Calculated properties

low-cristobalite SiO₂(101) (single-silanol coverage: 4.9 nm⁻²), band of the rock of CH3 bonded to O (6 modes per cell) at the reacting site after the step O-H* + Hf(OMe)4 → O-Hf(OMe)3* + MeOH, cell area 1.6 nm²
functional: DFT-PBEsol
remark: such values missed their lab check in r2SCAN+rVV10; the product may have lower forms
intensity-weighted band center in the harmonic approximation: 1138 1/cm

CH₃CCH adsorbed on the Ru(10-11) surface
functional: detailed balance with unit sticking on optB88-vdW//rev-vdW-DF2
remark: the same calculation in rev-vdW-DF2 missed its lab check on binding energies
log10 of the desorption rate constant in s⁻¹ at 200 °C: -15.7
log10 of the desorption rate constant in s⁻¹ at 300 °C: -10.0
log10 of the desorption rate constant in s⁻¹ at 400 °C: -6.0

aqueous Ge–S oxidation reaction between Br₂ and the GeH₂(OH)–SGeH₃ molecular cluster model of GeS₂, extra explicit H2O: 3, etchant: 1 mol/L, reaction type: multistep oxidation
functional: ωB97M-V/SMD//B3LYP-D4
remark: this method missed its lab check; no saddle was found, so a constrained structure stands in for it
electronic energy of the first saddle point (S–Br bond formation) measured from the separated reactants: -32.7 kJ/mol
electronic energy of the fourth transition state relative to the separated reactants (Br-Br breaks): -94.6 kJ/mol

gas-phase dissociative electron attachment e⁻ + n-C3F7OCF=CF2 → n-C3F7⁻ + CF2CFO, parent molecule: perfluoro(propyl vinyl ether)
functional: r2SCAN-D4//ωB97X-D3(BJ)
remark: not checked against measurements
thermodynamic threshold energy at 0 K: 0.00 eV